First-principles data

MgZnGeS4 [I-4], -1.2% uniaxial strain along [110]
functional: r2SCAN
strain energy E_s: 0.683 meV atom⁻¹
uniaxial stress (+ tensile, − compressive): -0.836 GPa

L21 TiCo2Al, -1% uniaxial strain along [110]
functional: SevenNet-l3i5 (machine-learned potential)
strain energy E_s: 0.475 meV atom⁻¹
uniaxial stress (+ tensile, − compressive): -1.189 GPa

Sr3Sc2O6 [I4/mmm], +2.4% biaxial strain in the (001) plane, other dimensions held
functional: rigid-ion Morse (force field)
strain energy E_s: 15.98 meV atom⁻¹
mean in-plane stress (negative in compression): 6.421 GPa

YScN2 [Pmmn], +1.5% biaxial strain in the (001) plane, other dimensions held
functional: PBEsol
strain energy E_s: 7.629 meV atom⁻¹
mean in-plane stress (negative in compression): 6.529 GPa

RbCl2F [P4/mmm], +1% uniaxial strain along [100]
functional: PBEsol
strain energy E_s: 0.195 meV atom⁻¹
uniaxial stress (+ tensile, − compressive): 0.234 GPa

CaMg5P4 [P-3m1], +2.4% biaxial strain in the (0001) plane
functional: SevenNet-l3i5+D3(BJ) (machine-learned potential)
strain energy E_s: 9.205 meV atom⁻¹
mean in-plane stress (negative in compression): 2.983 GPa

BaPb3O4 [I4mm], -0.75% uniaxial strain along [100]
functional: r2SCAN+rVV10
strain energy E_s: 0.297 meV atom⁻¹
uniaxial stress (+ tensile, − compressive): -0.649 GPa

BaSiF6 [Fm-3m], +4.5% biaxial strain in the (001) plane
functional: r2SCAN+D3(BJ)
strain energy E_s: 26.20 meV atom⁻¹
mean in-plane stress (negative in compression): 4.050 GPa